With PET-OMat-S (machine-learned potential), we obtain for Fe$_2$Co$_2$PdNi$_3$ [Pmm2] a mean atomic volume of 12 Å3/atom.

With r2SCAN, we obtain for TiTaRu$_2$ [Fm$\bar{3}$m] (at 3 GPa) (remark: doubtful) a density of states within about 0.2 eV of the Fermi energy of 0.745 states/eV per atom.